GaMn (Pm-3m) / PBE / magnetization M: 0.94 μB per atom
NiTiTe4 (P2/m) / PBE / DOS within ~0.2 eV of E_F: 0.740 states/eV per atom